DFT results

PET-OMAD-S (machine-learned potential) run on monoclinic Nb2ZrVB3 (space group Cm, No. 8) finished: volume = 13.4 Å³ per atom
r2SCAN meta-GGA run on tetragonal MgZr3Ti2 (space group P4/mmm, No. 123), (110) surface plane, thickness t = 4.3 Å finished: density of states within about 0.2 eV of the Fermi level = 1.074 states/eV per atom
r2SCAN+D3(BJ)-ATM run on NaBaScSi2O7 (space group P21/m) finished: computed widest gap near the Fermi level = 5.415 eV, computed gap between filled and empty levels = 5.415 eV
r2SCAN meta-GGA run on rhombohedral Ti2Co3Ir (space group R-3m, No. 166) (remark: doubtful: the cell and its end members may not have kept one structure) finished: energy of mixing from TiCo2 and TiIr2 in the Fd-3m structure = -2.434 meV/atom
MS0 run on rhombohedral Ba3SrAs (space group R-3m, No. 166), substitutional lanthanum on the barium site, site fraction 1/21 (remark: doubtful: it includes the strain energy of another functional's geometry) finished: substitution energy = 0.26 eV
TM run on hexagonal Sc3IrRh2Sn3 (space group P-62m, No. 189) (remark: doubtful: it includes the strain energy of another functional's geometry) finished: formation energy = -0.87 eV per atom
r2SCAN meta-GGA run on Sc5Si2Bi (space group Fmmm), neutral Sc-on-Bi antisite, 32-atom cell finished: density of states within about 0.4 eV of the Fermi level = 1.074 states/eV per atom
r2SCAN meta-GGA run on hexagonal La3PdGa3Ge2 (space group P-62m, No. 189), substitutional bismuth on the germanium site, Bi doping level: 16.7% finished: density of states within about 0.4 eV of the Fermi level = 0.448 states/eV per atom
BEEF-vdW run on hexagonal Y6ZnTe2 (space group P-62m, No. 189), substitutional sulfur on the tellurium site, site fraction 1/6 finished: density of states within about 0.4 eV of the Fermi level = 1.246 states/eV per atom
r2SCAN+SOC run on monoclinic Sr3Pd8Au (space group C2/m, No. 12), neutral palladium-on-strontium antisite (16-fold site), 36-atom host supercell, chemical potentials taken from the elemental phases (remark: doubtful: it includes the strain energy of another functional's geometry) finished: formation energy = 2.58 eV
vdW-DF2 run on tetragonal Fe5Al4Si (space group P4/mmm, No. 123), (110) surface plane, thickness t = 8.0 Å finished: work function = 4.86 eV
DFT (PBEsol) run on monoclinic CaAg3Ga3 (space group P21/m, No. 11), (010) surface plane, thickness t = 4.4 Å finished: surface energy = 0.88 J/m²